{"compound": "zinc-blende Si₀.₅Ge₀.₅", "system": "Si vacancy neighboring interstitial F, alloy with ordered site occupancy, spin-only moment 0 μ_B at charge state +1, 1 μ_B at charge state 0", "method": "DFT (r2SCAN)", "remark": "the same atoms are lower as another defect; such values missed their lab check", "emission bandwidth at 0 K for electron capture by a center of charge +1 [eV]": 0.06}
{"compound": "amorphous SiO2 with 4.1 OH per nm²", "system": "reaction O-H* + MoOF4 → O-MoOF3* + HF at a full inhibitor layer of acetic acid (bound by AcOH + OH* → C2H3O2* + H2O; 3.4 per nm²), less one molecule per cell,, 1.45 nm² cell, gas at 10 Pa", "method": "transition-state theory on ωB97M-V//r²SCAN+rVV10", "remark": "not checked against measurements; one patch of a glass that a learned potential made; the slab has a lower form; with estimated vibrations", "log10 of the forward rate constant from the adsorbed state (s⁻¹) at 400 °C": 4.1}